Q: What does PBEsol on HSE06+D3(BJ) geometries give for an O vacancy (charge 0; 1.1 Å into the amorphous HfO2 from the interface; nearest its centre are S at 0.6 Å, Hf at 2.0 Å and Hf at 2.3 Å) in a stack of amorphous HfO2 on monolayer MoS2 (remark: atoms' shifts narrowly missed their lab check; one small model of the interface; includes a wider rearrangement of the stack; atoms move off their sites)?
A: The defect-induced S 2p core-level binding-energy shift without final-state effects, for an individual atom 0.6 Å from the defect centre is -2.47 eV, the defect-induced Hf 4f core-level binding-energy shift without final-state effects, for an individual atom 2.0 Å from the defect centre is 0.29 eV, the defect-induced Hf 4f core-level binding-energy shift without final-state effects, for an individual atom 2.3 Å from the defect centre is 0.24 eV, the defect-induced O 1s core-level binding-energy shift without final-state effects, for an individual atom 2.6 Å from the defect centre is 0.05 eV, the defect-induced O 1s core-level binding-energy shift without final-state effects, for an individual atom 2.8 Å from the defect centre is 0.20 eV and the defect-induced Hf 4f core-level binding-energy shift without final-state effects, for an individual atom 2.8 Å from the defect centre is 0.06 eV.